Simulation summary

We ran PET-OMAD-S (machine-learned potential) on a neutral Ar interstitial in Al$_{4}$N$_{3}$P in P$\bar{4}$3m (64-atom cell, μ$_{i}$ = μ$_{i}$(pure element)) (remark: doubtful: the cells may differ in a second way, such as a distortion that only some of them made, so their differences needn't come from the stated change) and found that its energy of formation is -0.1 eV.
We ran PET-MAD-S 1.6 (machine-learned potential) on a neutral Cu vacancy defect (next to 8 Al, 5 Cu and 1 Ir) in IrCu$_{5}$Al$_{6}$ intermetallic in Pmmm (24-atom cell, μ$_{i}$ = μ$_{i}$(pure element)) and found that its energy of formation is 0.1 eV.
We ran LDA on a neutral Se vacancy defect (site 2 of 3) in MoSSe in Cm (27-atom cell, μ$_{i}$ = μ$_{i}$(pure element)) (remark: doubtful: it includes the strain energy of another functional's geometry) and found that its energy of formation is 2.9 eV.
We ran PBE on a neutral Zn-on-Si antisite in zinc orthosilicate-II (28-atom cell, μ$_{i}$ = μ$_{i}$(pure element)) and found that its energy of formation is 8.3 eV.
We ran PBEsol on a neutral Zn vacancy defect in scheelite-type CaF$_{4}$Zn (24-atom cell, μ$_{i}$ = μ$_{i}$(pure element)) (remark: doubtful: it includes the strain energy of another functional's geometry) and found that its energy of formation is 8.1 eV.
We ran PBE on a neutral S vacancy defect in STaTe in I$\bar{4}$m2 (24-atom cell, μ$_{i}$ = μ$_{i}$(pure element)) and found that its energy of formation is 3.5 eV.
When a neutral Ni-on-Al antisite (next to 6 Co and 2 Ni) in Co2Ni3Al5 in Cmmm (40-atom cell, from the pure elements) is calculated with MACE-MPA-0 (machine-learned potential), the energy of formation is 1.4 eV.
We ran PET-OMat-S (machine-learned potential) on a neutral Y vacancy defect in yttrium titanium germanide YTiGe in P4/nmm (24-atom cell, μ$_{i}$ = μ$_{i}$(pure element)) and found that its energy of formation is 3.1 eV.
When a neutral Cu interstitial in A-lanthanum sesquioxide (in the lanthanum-rich limit, using a cell of 30 atoms) is calculated with PBE (remark: doubtful: it includes the strain energy of another functional's geometry), the energy of formation is 4.6 eV.
We ran MACE-MPA-0 (machine-learned potential) on a neutral Fe-on-Co antisite in CoFe intermetallic in P2$_{1}$/m (in the iron-rich limit, using a cell of 32 atoms) and found that its energy of formation is -0.1 eV.
We ran r2SCAN on a neutral Zn vacancy defect in chalcopyrite zinc germanium diarsenide (32-atom cell, μ$_{i}$ = μ$_{i}$(pure element)) (remark: doubtful: it includes the strain energy of another functional's geometry) and found that its energy of formation is 2.5 eV.
When a neutral In-on-Sc antisite in scandium copper indium oxide ScCu$_{2}$InO$_{4}$ in P$\bar{3}$m1 (32-atom cell, μ$_{i}$ = μ$_{i}$(pure element)) is calculated with MACE-MPA-0 (machine-learned potential), the energy of formation is 5.3 eV.
We ran PET-OMat-S (machine-learned potential) on a neutral Ga vacancy defect in indium gallium nitride In$_{2}$GaN$_{3}$ in C2/m (+2.25% biaxial strain in the (10$\bar{1}$0) plane (cubic {211}), 24-atom supercell, referenced to the pure elements) and found that its energy of formation is 4.4 eV.
When a neutral O vacancy defect (site 1 of 4) in niobium tungsten vanadium oxide Nb$_{2}$WVO$_{8}$ in Cmm2 (24-atom cell, μ$_{i}$ = μ$_{i}$(pure element)) is calculated with PBEsol (remark: not the ground state), the energy of formation is 5.8 eV.
When a neutral Hf vacancy in HfGe2 in Cmcm (30-atom cell, Hf-rich) is calculated with PBEsol, the energy of formation is 2.4 eV.
When a neutral S vacancy (site 4 of 4) in Cd3S2Se in P3m1 (36-atom cell, from the pure elements) is calculated with LDA (remark: doubtful: it includes the strain energy of another functional's geometry), the energy of formation is 3.4 eV.